Simulation summary

With SevenNet-l3i5 (machine-learned potential), we obtain for tungsten niobium chromium nitride (WNbCrN3) in R32 a bulk modulus B0 of 263 GPa.

Experimentally, Cu (Fm-3m) has a bulk modulus of 138 GPa (293 K, 99.9% purity). With DFT (PBEsol), we obtain for Cu in Fm-3m a bulk modulus B0 of 170 GPa.

With PET-OMat-S (machine-learned potential), we obtain for Pt2Pd3Ge2Sn3 in P3m1 a bulk modulus B0 of 81 GPa.

In experiments on WO3 (P21/c), the bulk modulus is 27 GPa. Calculations on WO3 in Pm-3m with PET-MAD-S 1.6 (machine-learned potential) yield a bulk modulus B0 of 221 GPa.

With DFT (PBE), we obtain for the Mg-Sn compound Mg2Sn in Fm-3m (in the Mg2Ge lattice) a bulk modulus B0 of 83 GPa.

Experiment gives CdSe (P63mc) a bulk modulus of 53 GPa. With TPSS, we obtain for zinc-blende CdSe a bulk modulus B0 of 57 GPa.

With DFT (PBE), we obtain for calcium niobium oxide (CaNb2O6) in Fm-3m a bulk modulus B0 of 189 GPa.

Calculations on ordered Hf0.5Zr0.25Ti0.25Si in Pm with PET-MAD-S 1.6 (machine-learned potential) yield a bulk modulus B0 of 137 GPa.